Simulation summary

We ran r²SCAN on MnFePt2 (P4/mmm, #123) and found that its shear modulus is 88 GPa and its Young's modulus is 229 GPa. When Sr2ZnO2I2 (Cmce, #64) is calculated with r²SCAN+rVV10, the shear modulus is 23 GPa and the Young's modulus is 55 GPa. When Na5Cu3Au2O10 (P-1, #2) is calculated with r²SCAN+rVV10, the shear modulus is 35 GPa and the Young's modulus is 91 GPa. When Ni2Te (P4/nmm, #129) is calculated with r²SCAN+rVV10, the shear modulus is 41 GPa and the Young's modulus is 112 GPa. When Zr2CS MAX phase is calculated with r²SCAN, the shear modulus is 118 GPa and the Young's modulus is 289 GPa. We ran GGA-PBE on CaMo2B6 (R-3m, #166) and found that its shear modulus is 202.1 GPa and its Young's modulus is 461 GPa. We ran r²SCAN on NaPt6Zn4In (I4/mmm) and found that its shear modulus is 61.6 GPa and its Young's modulus is 164 GPa. When TiClF3 (C2/m) is calculated with r²SCAN+rVV10, the shear modulus is 19 GPa and the Young's modulus is 47 GPa. We ran r²SCAN on Sc3In3Sn4 (Cmmm) and found that its shear modulus is 17 GPa and its Young's modulus is 46 GPa. When SrIn2Ta2O7 (C2/m) is calculated with r²SCAN+rVV10, the shear modulus is 55.4 GPa and the Young's modulus is 137 GPa. We ran GGA-PBE on LiH (R3m, #160) and found that its shear modulus is 17.1 GPa and its Young's modulus is 42 GPa. In the lab, LiH (Fm-3m) shows a shear modulus of 35.9 GPa (polycrystal, 298 K, 6Li isotope, ultrasound) and a Young's modulus of 79.3 GPa (polycrystal, 298 K, 7Li isotope, Voigt average of single-crystal constants, ultrasound). When Ti3TaP4 (R3m, #160) is calculated with r²SCAN, the shear modulus is 103 GPa and the Young's modulus is 253 GPa. We ran r²SCAN on Sc3CrC4 (Immm, #71) and found that its shear modulus is 130.3 GPa and its Young's modulus is 312 GPa. When TiVC2 (R-3m, #166) is calculated with GGA-PBE, the shear modulus is 204 GPa and the Young's modulus is 492 GPa. When Mo5B3 (I4/mcm, #140) is calculated with GGA-PBE, the shear modulus is 165 GPa and the Young's modulus is 417 GPa. We ran GGA-PBE on NaB2 (P6/mmm) and found that its shear modulus is 52 GPa and its Young's modulus is 132 GPa. When EuIrSn2 (Cmcm, #63) is calculated with r²SCAN, the shear modulus is 42 GPa and the Young's modulus is 107 GPa. When Ba2Pt9Ag2Cd6 (R-3m, #166) is calculated with r²SCAN, the shear modulus is 43 GPa and the Young's modulus is 114 GPa. When CaGeN2 (I-42d, #122) is calculated with r²SCAN, the shear modulus is 55 GPa and the Young's modulus is 143 GPa. We ran r²SCAN+rVV10 on Ba5PbP2 (C2/c, #15) (spin polarisation off) and found that its shear modulus is 13 GPa and its Young's modulus is 33 GPa. When Ti4C3S (P3m1, #156) (spin polarisation off) is calculated with r²SCAN, the shear modulus is 166 GPa and the Young's modulus is 397 GPa. When Li2HfF6 (P-31m, #162) is calculated with r²SCAN+rVV10, the shear modulus is 45 GPa and the Young's modulus is 112 GPa. When Mn2Co2C (P4/mmm) is calculated with r²SCAN, the shear modulus is 99 GPa and the Young's modulus is 243 GPa. We ran r²SCAN on Cs2AgPdCl5 (P4/mmm, #123) and found that its shear modulus is 10 GPa and its Young's modulus is 27 GPa.